Computed values

| Formula | Symmetry | Case | Method | Density of electronic states g(E) within roughly 0.2 eV on either side of the Fermi level [states/eV per atom] | Average Fermi velocity [10⁵ m/s] | E(ε) − E(0) [meV per atom] | Mean in-plane stress σ∥ (positive = tensile) [GPa] |
|---|---|---|---|---|---|---|---|
| InPd | Pm-3m, no. 221 | (110) biaxial strain, ε∥ = +3.6%, ε⊥ = 0 | GAM | 0.383 | 9.398 | 31.61 | 7.217 |